When Ta substituting for Al at the Σ5 (310)[001] symmetric tilt grain boundary in L12 Al3Sc (one solute atom per 1.06 nm²) is calculated with RPBE (remark: not checked against measurements), the Rice-Wang embrittlement energy per solute atom, signed negative for embrittlers and positive for cohesion enhancers, solute at its lowest-energy site on either fracture surface is 0.87 eV.
When Ti at the coincidence interface of Ir(111) with N-terminated WC-type TaN(0001) (one solute atom per 1.02 nm², matched at 16:13 surface cells, rotated by 13.9°, TaN strained by 2.7% and 2.7%) is calculated with RPBE (remark: the same calculation in r2SCAN missed its lab check; an idealized interface, with no sites tried inside the TaN; the fracture surfaces are metastable), the change in ideal work of separation per segregant atom, Rice-Wang thermodynamic model, segregant on the TaN fracture surface (negative if embrittling) is 0.12 eV.
When Sb substituting for Si at the coincidence interface of Si-terminated NiSi2(111) with Ti-terminated TiN(111) (one solute atom per 0.88 nm², matched at 7:12 surface cells, rotated by 10.9°, TiN strained by -2.8% and -2.8%) is calculated with RPBE (remark: the same calculation in r2SCAN missed its lab check; an idealized interface, with no sites tried inside the TiN; the conductor would break within itself first), the change in ideal work of separation per segregant atom, Rice-Wang thermodynamic model, segregant on the NiSi2 fracture surface (negative if embrittling) is -1.29 eV.
We ran r2SCAN on Co at the coincidence interface of Ir(111) with Ti(0001) (one solute atom per 1.02 nm², matched at 16:13 surface cells, rotated by 13.9°, Ti strained by 2.7% and 2.7%) (remark: this method missed its lab check; an idealized interface, with no sites tried inside the Ti; the interface's composition is only metastable; a lower structure may exist; the conductor would break within itself first) and found that its Rice-Wang ΔW_sep per solute, solute retained on the cleaved Ti surface (< 0 embrittling) is 0.24 eV and its W_sep(segregated) − W_sep(clean), solute on the Ti free surface is 0.04 J/m².
When Co in place of Al at the coincident-lattice interface between the Al-terminated (001) face of θ-CuAl2 and the N-terminated (0001) face of WC-type TaN (interfacial solute density of one atom per 1.08 nm², 3:15 surface cells in coincidence at 15°, TaN side strained by 0.1% and -3.7%) is calculated with r2SCAN (remark: this method missed its lab check; an idealized interface, with no sites tried inside the TaN; may depend strongly on the coverage; the conductor would break within itself first; the fracture surfaces are metastable), the change in ideal work of separation per segregant atom, Rice-Wang thermodynamic model, segregant on the CuAl2 fracture surface (negative if embrittling) is -0.82 eV and the areal change in work of separation caused by the solute (negative if embrittling), solute on the CuAl2 fracture surface is -0.12 J/m².
When Pd at the coincidence interface of Mo(110) with bcc Ta(110) (one solute atom per 0.63 nm², matched at 9:8 surface cells, rotated by 19.5°, Ta strained by 1.1% and 1.1%) is calculated with PBEsol (remark: the same calculation in r2SCAN missed its lab check; an idealized interface, with no sites tried inside the Ta; an atom of the conductor has entered the other material), the Rice-Wang ΔW_sep per solute, solute retained on the cleaved Ta surface (< 0 embrittling) is -1.83 eV.
We ran r2SCAN on interfacial Hf in the Cu(111)/Ta-TaN(0001) coincidence interface (Ta-terminated TaN, WC structure type) (interfacial solute density of one atom per 0.66 nm², 4:3 surface cells in coincidence at 30°, TaN side strained by -0.6% and -0.6%) (remark: this method missed its lab check; an idealized interface, with no sites tried inside the TaN; the host has moments that may be an artifact; the conductor would break within itself first) and found that its Rice-Wang ΔW_sep per solute, solute retained on the cleaved Cu surface (< 0 embrittling) is 0.04 eV and its W_sep(segregated) − W_sep(clean), solute on the Cu free surface is 0.01 J/m².
When Ar at a Σ = 13 (510)[001] symmetric tilt GB in body-centred cubic Mo (areal solute density 1/0.76 nm⁻²) is calculated with r2SCAN (remark: only its sign was checked against measurements), the Rice-Wang change in work of separation per solute atom, solute left in its as-cleaved position (negative if embrittling) is -5.88 eV and the solute-induced change in work of separation, without solute migration to a more stable surface site is -1.24 J/m².
We ran PBEsol on interstitial O at the coincidence interface of IrAl(110) with O-terminated α-quartz SiO2(0001) (interfacial solute density of one atom per 1.27 nm², 10:6 surface cells in coincidence at 0°, SiO2 side strained by 1.4% and -0.6%) (remark: the same calculation in r2SCAN missed its lab check; an idealized interface, with no sites tried inside the SiO2; the partner has distorted; may depend strongly on the coverage; the conductor would break within itself first; the fracture surfaces are metastable; the bare oxygen-rich face may have a lower form) and found that its change in ideal work of separation per segregant atom, Rice-Wang thermodynamic model, segregant on the IrAl fracture surface (negative if embrittling) is -1.88 eV.
We ran r2SCAN on N at the Σ19(331)[1-10] STGB in fcc Cu (areal solute density 1/1.11 nm⁻²) (remark: only its sign was checked against measurements) and found that its Rice-Wang embrittlement energy per solute atom, signed negative for embrittlers and positive for cohesion enhancers, solute at its lowest-energy site on either fracture surface is -0.39 eV and its change in work of separation per unit area (solute at its most stable site on either fracture surface) is -0.06 J/m².
When P at the coincidence interface of Cu(111) with Al-terminated wurtzite AlN(0001) (one solute atom per 0.72 nm², matched at 13:9 surface cells, rotated by 13.9°, AlN strained by -2.2% and -2.2%) is calculated with PBEsol (remark: the same calculation in r2SCAN missed its lab check; an idealized interface, with no sites tried inside the AlN; the conductor would break within itself first), the Rice-Wang ΔW_sep per solute, solute retained on the cleaved Cu surface (< 0 embrittling) is -0.16 eV.
When Cu at the Mo(110)/Si-terminated 3C-SiC(111) coincidence interface (interfacial solute density of one atom per 0.84 nm², 6:5 surface cells in coincidence at 19.5°, SiC side strained by 2.3% and 0.2%) is calculated with r2SCAN (remark: this method missed its lab check; an idealized interface, with no sites tried inside the SiC), the Rice-Wang ΔW_sep per solute, solute retained on the cleaved Mo surface (< 0 embrittling) is -0.76 eV and the W_sep(segregated) − W_sep(clean), solute on the Mo free surface is -0.14 J/m².
When platinum at the coincidence interface joining Ru(0001) to β-Si3N4(0001) (interfacial solute density of one atom per 1.58 nm², 25:3 surface cells in coincidence at 30°, Si3N4 side strained by 2.6% and 2.6%) is calculated with r2SCAN (remark: this method missed its lab check; an idealized interface, with no sites tried inside the Si3N4; the fracture surfaces are metastable; includes a transfer of charge that parted faces wouldn't have), the change in ideal work of separation per segregant atom, Rice-Wang thermodynamic model, segregant on the Si3N4 fracture surface (negative if embrittling) is 1.50 eV and the areal change in work of separation caused by the solute (negative if embrittling), solute on the Si3N4 fracture surface is 0.15 J/m².
When Si substituting for Ti at the Σ5 (310)[001] symmetric tilt grain boundary in rock-salt TiN (one solute atom per 0.57 nm²) is calculated with r2SCAN (remark: not checked against measurements), the Rice-Wang embrittlement energy per solute atom, signed negative for embrittlers and positive for cohesion enhancers, solute at its lowest-energy site on either fracture surface is -0.74 eV, the change in work of separation per unit area (solute at its most stable site on either fracture surface) is -0.21 J/m² and the E(solute at its most stable site on either fracture surface) − E(solute substituted in bulk TiN) is -1.20 eV.
When interstitial F at the Σ9 (221)[1-10] symmetric tilt grain boundary in fluorite CoSi2 (areal solute density 1/1.27 nm⁻²) is calculated with PBEsol (remark: not checked against measurements; the two sides sheared, so it depends on the coverage; the fracture surfaces are metastable), the Rice-Wang change in work of separation per solute atom, solute left in its as-cleaved position (negative if embrittling) is -3.02 eV.
When P at the Ru/Ti coincidence interface (Ru(0001) ∥ Ti(0001)) (Γ = 1/1.01 atoms/nm², 16:13 interface supercell, twisted by 13.9°, Ti lattice strained 2.2% and 2.2%) is calculated with RPBE (remark: the same calculation in r2SCAN missed its lab check; an idealized interface, with no sites tried inside the Ti; a lower structure may exist; the conductor would break within itself first), the Rice-Wang ΔW_sep per solute, solute retained on the cleaved Ti surface (< 0 embrittling) is -0.96 eV.
We ran r2SCAN on W segregated to the coincidence interface between Rh(111) and Ti(0001) (Γ = 1/1.00 atoms/nm², 16:13 interface supercell, twisted by 13.9°, Ti lattice strained 1.6% and 1.6%) (remark: this method missed its lab check; an idealized interface, with no sites tried inside the Ti; the conductor would break within itself first) and found that its Rice-Wang ΔW_sep per solute, solute retained on the cleaved Rh surface (< 0 embrittling) is -0.59 eV and its W_sep(segregated) − W_sep(clean), solute on the Rh free surface is -0.09 J/m².
We ran RPBE on Mn substituting for Sc at the coincidence interface of Al3Sc(111) with Si-terminated 3C-SiC(111) (interfacial solute density of one atom per 1.16 nm², 4:13 surface cells in coincidence at 13.9°, SiC side strained by 4.1% and 4.1%) (remark: the same calculation in r2SCAN missed its lab check; an idealized interface, with no sites tried inside the SiC; the conductor would break within itself first; includes a transfer of charge that parted faces wouldn't have) and found that its change in ideal work of separation per segregant atom, Rice-Wang thermodynamic model, segregant on the SiC fracture surface (negative if embrittling) is 1.94 eV.
When interstitial B at the coincidence interface of tetragonal MoSi2(110) with β-Si3N4(0001) (interfacial solute density of one atom per 0.53 nm², 3:1 surface cells in coincidence at 29.9°, Si3N4 side strained by 3.1% and 2.8%) is calculated with r2SCAN (remark: this method missed its lab check; an idealized interface, with no sites tried inside the Si3N4; the fracture surfaces are metastable; may not be fully relaxed; holds only for this coverage, as the guest rebuilds the face; includes a transfer of charge that parted faces wouldn't have), the change in ideal work of separation per segregant atom, Rice-Wang thermodynamic model, segregant on the Si3N4 fracture surface (negative if embrittling) is -0.32 eV and the areal change in work of separation caused by the solute (negative if embrittling), solute on the Si3N4 fracture surface is -0.10 J/m².
When Zn at the coincidence interface of Rh(111) with O-terminated α-quartz SiO2(0001) (one solute atom per 0.81 nm², matched at 13:4 surface cells, rotated by 13.9°, SiO2 strained by -1.5% and -1.5%) is calculated with r2SCAN (remark: this method missed its lab check; an idealized interface, with no sites tried inside the SiO2; the host has moments that may be an artifact; the fracture surfaces are metastable; the bare oxygen-rich face may have a lower form), the Rice-Wang ΔW_sep per solute, solute retained on the cleaved Rh surface (< 0 embrittling) is -0.42 eV and the W_sep(segregated) − W_sep(clean), solute on the Rh free surface is -0.08 J/m².
When Cu solute atom in the [001]-tilt Σ5 (310) symmetric grain boundary of bcc Ta (areal solute density 1/1.04 nm⁻²) is calculated with PBEsol (remark: only its sign in r2SCAN was checked against measurements; the cut leaves faces that lie above the crystal's plain ones), the Rice-Wang embrittlement energy per solute atom, signed negative for embrittlers and positive for cohesion enhancers, solute at its lowest-energy site on either fracture surface is -0.41 eV.
When Sb at the [1-210](10-11) STGB in hcp Ru (tilt axis [1-210], boundary plane (10-11)) (areal solute density 1/0.66 nm⁻²) is calculated with r2SCAN (remark: only its sign was checked against measurements), the Rice-Wang embrittlement energy per solute atom, signed negative for embrittlers and positive for cohesion enhancers, solute at its lowest-energy site on either fracture surface is -3.03 eV and the change in work of separation per unit area (solute at its most stable site on either fracture surface) is -0.74 J/m².
We ran RPBE on W_Al at the CSL interface between Al3Sc(111) and wurtzite AlN(000-1) with N termination of the AlN (interfacial solute density of one atom per 1.16 nm², 4:13 surface cells in coincidence at 13.9°, AlN side strained by 3.2% and 3.2%) (remark: the same calculation in r2SCAN missed its lab check; an idealized interface, with no sites tried inside the AlN; the conductor would break within itself first; the fracture surfaces are metastable) and found that its change in ideal work of separation per segregant atom, Rice-Wang thermodynamic model, segregant on the Al3Sc fracture surface (negative if embrittling) is 0.73 eV.
We ran RPBE on Mo replacing W at the coincidence heterointerface of the tetragonal polymorph of WSi2, (110) face, and the Ti-terminated (111) face of TiN (interfacial solute density of one atom per 0.71 nm², 4:9 surface cells in coincidence at 0.2°, TiN side strained by 1.2% and 0.4%) (remark: the same calculation in r2SCAN missed its lab check; an idealized interface, with no sites tried inside the TiN; the conductor would break within itself first) and found that its change in ideal work of separation per segregant atom, Rice-Wang thermodynamic model, segregant on the TiN fracture surface (negative if embrittling) is 3.25 eV.
When C substituting for Si at the coincidence interface of tetragonal MoSi2(110) with bcc Ta(110) (one solute atom per 1.06 nm², matched at 3:7 surface cells, rotated by 24.7°, Ta strained by 1.4% and -3.1%) is calculated with RPBE (remark: the same calculation in r2SCAN missed its lab check; an idealized interface, with no sites tried inside the Ta; the conductor would break within itself first), the Rice-Wang ΔW_sep per solute, solute retained on the cleaved Ta surface (< 0 embrittling) is -1.95 eV.
We ran PBEsol on Ga at the coincidence interface of Mo(110) with Ti-terminated TiN(111) (one solute atom per 0.98 nm², matched at 14:13 surface cells, rotated by 0.8°, TiN strained by 0.2% and -2.7%) (remark: the same calculation in r2SCAN missed its lab check; an idealized interface, with no sites tried inside the TiN) and found that its Rice-Wang ΔW_sep per solute, solute retained on the cleaved Mo surface (< 0 embrittling) is -0.80 eV.
We ran RPBE on Ir at the Cu/β-Si3N4 coincidence phase boundary, (111) plane of Cu against (0001) plane of β-Si3N4 (interfacial solute density of one atom per 0.50 nm², 9:1 surface cells in coincidence at 0°, Si3N4 side strained by -0.3% and -0.3%) (remark: the same calculation in r2SCAN missed its lab check; an idealized interface, with no sites tried inside the Si3N4; the conductor would break within itself first; the fracture surfaces are metastable; includes a transfer of charge that parted faces wouldn't have) and found that its change in ideal work of separation per segregant atom, Rice-Wang thermodynamic model, segregant on the Si3N4 fracture surface (negative if embrittling) is 1.82 eV.
We ran r2SCAN on W substituting for Mo at the (211) twin boundary in C11b MoSi2 (one solute atom per 0.85 nm²) (remark: not checked against measurements) and found that its Rice-Wang embrittlement energy per solute atom, signed negative for embrittlers and positive for cohesion enhancers, solute at its lowest-energy site on either fracture surface is 0.01 eV, its change in work of separation per unit area (solute at its most stable site on either fracture surface) is 0.00 J/m² and its E(solute at its most stable site on either fracture surface) − E(solute substituted in bulk MoSi2) is 0.01 eV.
We ran PBEsol on interstitial B at the coincidence interface of C54 TiSi2(001) with N-terminated TiN(111) (one solute atom per 1.38 nm², matched at 7:19 surface cells, rotated by 4.2°, TiN strained by -3.1% and -3.6%, with a the shortest axis and c the longest) (remark: the same calculation in r2SCAN missed its lab check; an idealized interface, with no sites tried inside the TiN; may depend strongly on the coverage; the conductor would break within itself first; the fracture surfaces are metastable) and found that its change in ideal work of separation per segregant atom, Rice-Wang thermodynamic model, segregant on the TiN fracture surface (negative if embrittling) is -3.05 eV.
When RhAl(110)/SiO2(0001) coincidence interface (α-quartz, O-terminated), Cu on Rh site (interfacial solute density of one atom per 1.25 nm², 10:6 surface cells in coincidence at 0°, SiO2 side strained by 0.9% and -1.1%) is calculated with r2SCAN (remark: this method missed its lab check; an idealized interface, with no sites tried inside the SiO2; the partner has distorted; the conductor would break within itself first; the fracture surfaces are metastable; the bare oxygen-rich face may have a lower form), the change in ideal work of separation per segregant atom, Rice-Wang thermodynamic model, segregant on the RhAl fracture surface (negative if embrittling) is 0.40 eV and the areal change in work of separation caused by the solute (negative if embrittling), solute on the RhAl fracture surface is 0.05 J/m².
We ran RPBE on Ti substituting for W at the coincidence interface of tetragonal WSi2(110) with Ta-terminated WC-type TaN(0001) (one solute atom per 0.71 nm², matched at 4:9 surface cells, rotated by 0.2°, TaN strained by 3.1% and 2.3%) (remark: the same calculation in r2SCAN missed its lab check; an idealized interface, with no sites tried inside the TaN; the conductor would break within itself first) and found that its change in ideal work of separation per segregant atom, Rice-Wang thermodynamic model, segregant on the TaN fracture surface (negative if embrittling) is 1.19 eV.
When the Σ3 (111)[1-10] symmetric tilt CSL boundary in CsCl-type NiAl with Ni substituted by Zn (areal solute density 1/0.57 nm⁻²) is calculated with r2SCAN (remark: not checked against measurements; the fracture surfaces are metastable), the Rice-Wang change in work of separation per solute atom, solute left in its as-cleaved position (negative if embrittling) is -0.88 eV, the solute-induced change in work of separation, without solute migration to a more stable surface site is -0.25 J/m² and the free surface segregation energy E_seg (bulk NiAl substitutional reference, solute not moved from its as-cleaved site, exothermic negative) is -1.40 eV.